{"formula": "reaction Rh(acac)(cod)* → Rh(CH3C(O)CHC(CH2)O)(cod)* + H* on Rh(211) precovered with 11.2 B per nm²", "case": "1.78 nm² cell, acac: acetylacetonate, cod: 1,5-cyclooctadiene", "xc": "harmonic transition-state theory on optB88-vdW//rev-vdW-DF2", "remark": "the same calculation in rev-vdW-DF2 missed its lab check on clean surfaces' barriers; the surface itself rearranges; may be too fast, as any rise to the separated fragments isn't counted", "log10 of the rate constant of the forward reaction in s⁻¹ at 200 °C": 7.5, "log10 of the rate constant of the forward reaction in s⁻¹ at 300 °C": 8.4, "log10 of the rate constant of the forward reaction in s⁻¹ at 400 °C": 9.0, "log10 of the reactive uptake coefficient per gas-surface collision at T = 300 °C": 0.0}
{"formula": "the reaction Mo(CH2CHCHCH2)3* → Mo(CH2CHCHCH2)2(CH2CHCCH2)* + H* on Mo(110) precovered with 1.7 CH2CHCHCH2 per nm²", "case": "1.75 nm² cell", "xc": "harmonic transition-state theory on rev-vdW-DF2", "remark": "this method missed its lab check on clean surfaces' barriers; may be too fast, as any rise to the separated fragments isn't counted", "log10 of the rate constant of the forward reaction in s⁻¹ at 200 °C": 6.9, "log10 of the rate constant of the forward reaction in s⁻¹ at 300 °C": 7.9, "log10 of the rate constant of the forward reaction in s⁻¹ at 400 °C": 8.7}
{"formula": "*CH3CH(CH3)OH → *CH3C(CH3)OH + *H on CH2CHCHCH2*-precovered Ru(0001), 2.0 CH2CHCHCH2* nm⁻²", "case": "in-plane cell area 1.02 nm²", "xc": "harmonic transition-state theory on optB88-vdW//rev-vdW-DF2", "remark": "the same calculation in rev-vdW-DF2 missed its lab check on clean surfaces' barriers; may be too fast, as any rise to the separated fragments isn't counted", "log10 of the rate constant of the forward reaction in s⁻¹ at 200 °C": 3.0, "log10 of the rate constant of the forward reaction in s⁻¹ at 300 °C": 4.7, "log10 of the rate constant of the forward reaction in s⁻¹ at 400 °C": 5.8}
{"formula": "the reaction CH3C(O)2CHC(CH3)O* + O* → CH3C(O)2CHC(CH2)O* + OH* on Ir(100)", "xc": "harmonic transition-state theory on optB88-vdW//rev-vdW-DF2", "remark": "the same calculation in rev-vdW-DF2 missed its lab check on barriers", "base-10 logarithm of the per-site forward rate constant in s⁻¹ at 200 °C and unit coverages": 5.2, "base-10 logarithm of the per-site forward rate constant in s⁻¹ at 300 °C and unit coverages": 6.6, "base-10 logarithm of the per-site forward rate constant in s⁻¹ at 400 °C and unit coverages": 7.6, "log10 of the reverse rate coefficient in s⁻¹ per surface site at 300 °C, for unit coverages of the reacting species": 1.0}
{"formula": "AlI2(ads) → AlI(ads) + I(ads) on Al-terminated NiAl(100)", "xc": "harmonic transition-state theory on rev-vdW-DF2", "remark": "this method missed its lab check on barriers; an adsorbate has partly split", "log10 of the rate constant of the forward reaction in s⁻¹ at 200 °C": 10.3, "log10 of the rate constant of the forward reaction in s⁻¹ at 300 °C": 10.6, "log10 of the rate constant of the forward reaction in s⁻¹ at 400 °C": 10.8}
{"formula": "AlCpCl2* dissociating to AlCpCl* + Cl* on the mixed Al/Ru termination of RuAl(110)", "xc": "harmonic transition-state theory on rev-vdW-DF2", "remark": "this method missed its lab check on barriers; an adsorbate's ring lies on the surface, and has nearly left its metal", "log10 of the rate constant of the forward reaction in s⁻¹ at 200 °C": 10.2, "log10 of the rate constant of the forward reaction in s⁻¹ at 300 °C": 10.7, "log10 of the rate constant of the forward reaction in s⁻¹ at 400 °C": 11.0, "log10 of the reverse rate coefficient in s⁻¹ per surface site at 300 °C, for unit coverages of the reacting species": 12.7}